First-principles data

optB88-vdW//rev-vdW-DF2 run on TiI4 surface species on the silicon termination of C54-TiSi2(111) with CH3 preadsorbed at an areal density of 8.8 nm⁻², 1.36 nm² cell (remark: the same calculation in rev-vdW-DF2 missed its lab check on clean surfaces; the surface itself rearranges; may include a further rebuilding of the surface) finished: E_ads (negative if bound) = -0.80 eV
ωB97M-V//r²SCAN+rVV10 run on MeOH adsorbed on Ge(100)-(2×1), with one SH and one H on each dimer, and every SH on the same side of the row, coverage 0.78 per nm², intact (remark: not checked against measurements) finished: adsorption energy E_ads (negative = exothermic) = -0.51 eV
optB88-vdW//rev-vdW-DF2 run on adsorbed CH3 on the aluminum-terminated (110) surface of Al3Ta already bearing 8.6 CH3O per square nanometer, 1.4 nm² cell (remark: the same calculation in rev-vdW-DF2 missed its lab check on clean surfaces; the surface itself rearranges; the layer rearranges into a higher form than its reference, and a lower one may exist; the layer has a lower arrangement that the search missed) finished: E_ads (negative if bound) = -1.95 eV, change in adsorption energy relative to the clean surface (positive = weaker binding) = 0.19 eV
rev-vdW-DF2 run on AlHCl2 adsorbed on Al-terminated Ni2Al3(10-11) (remark: this method missed its lab check) finished: E_ads (negative if bound) = -2.39 eV, energy of formation from Al(s), HCl(g) and H2(g) = -4.06 eV
rev-vdW-DF2//r²SCAN+rVV10 run on InMe3 adsorbed on fluorinated monoclinic ZrO2(001), with 7.5 bridging F per nm², coverage 0.93 per nm², intact (remark: not checked against measurements) finished: adsorption energy E_ads (negative = exothermic) = -0.80 eV
r²SCAN+rVV10 run on SiH2I2 adsorbed on hydroxylated β-Ga2O3(010) with 5.8 terminal OH and 5.8 bridging OH per nm², coverage 0.73 per nm², intact (remark: not checked against measurements; at best metastable, as a reacted form is lower in r2SCAN+rVV10) finished: adsorption energy E_ads (negative = exothermic) = -0.69 eV
RPBE-D3//r²SCAN+rVV10 run on CHF3 adsorbed on fluorinated bixbyite Y2O3(111) with 3.1 bridging F per nm², coverage 0.52 per nm², intact (remark: not checked against measurements) finished: adsorption energy E_ads (negative = exothermic) = -0.41 eV
HSE06-D3//r²SCAN+rVV10 run on BCl3 adsorbed on low-cristobalite SiO2(101) with a surface OCH3 density of 4.9 nm⁻², coverage 0.61 per nm², intact (remark: not checked against measurements; distant slab atoms move, so it may depend on the cell's size; at best metastable, as a reacted form is lower in r2SCAN+rVV10) finished: adsorption energy E_ads (negative = exothermic) = -0.62 eV
rev-vdW-DF2 run on NH3 adsorbed on Ru(10-15) precovered with 1.2 dmbd per nm², 1.69 nm² cell, dmbd: 2,3-dimethylbutadiene (remark: this method missed its lab check on clean surfaces) finished: E_ads (negative if bound) = -1.21 eV
RPBE//rev-vdW-DF2 run on AlH(CH3)2 on the Al/Sc-terminated (111) facet of Al3Sc after preadsorption of 3.0 Cp rings per nm², 2.03 nm² cell (remark: the same calculation in rev-vdW-DF2 missed its lab check on clean surfaces; the surface itself rearranges; may include a further rebuilding of the surface) finished: E_ads (negative if bound) = -0.30 eV
RPBE//rev-vdW-DF2 run on atomic Cl adsorbed on Si-terminated CoSi2(111) precovered with 2.7 Me-amd per nm², 1.49 nm² cell, Me-amd: N,N'-dimethylacetamidinate (remark: the same calculation in rev-vdW-DF2 missed its lab check on clean surfaces; the layer rearranges into a lower form than its reference; the layer has a lower arrangement that the search missed) finished: E_ads (negative if bound) = -3.07 eV
RPBE//rev-vdW-DF2 run on Rh(EtCp)(chd) adsorbed on Rh(111) precovered with 7.6 CO per nm², 1.57 nm² cell, chd: 1,3-cyclohexadiene (remark: the same calculation in rev-vdW-DF2 missed its lab check on clean surfaces) finished: E_ads (negative if bound) = 1.00 eV, change in adsorption energy relative to the clean surface (positive = weaker binding) = 0.46 eV